compound & space group & functional & result \\
\hline
CsSrBiBr6 & P312 & r2SCAN+rVV10 & Cs 5p electron count per atom (filled states) 6.0; occupied Cs 5p band center relative to the valence band maximum -6.46 eV; Bi 6s electron count per atom (filled states) 2.0; occupied Bi 6s band center relative to the valence band maximum -9.07 eV; Bi 6p electron count per atom (filled states) 2.0; Br 4p electron count per atom (filled states) 5.6 \\
LaScPd & P4/nmm & r2SCAN & La 5d electron count per atom (filled states) 2.4; DOS-weighted average of E − EF over occupied La 5d states -1.28 eV; La 4f electron count per atom (filled states) 0.1; DOS-weighted average of E − EF over occupied La 4f states -1.81 eV; Sc 3d electron count per atom (filled states) 1.7; DOS-weighted average of E − EF over occupied Sc 3d states -1.64 eV \\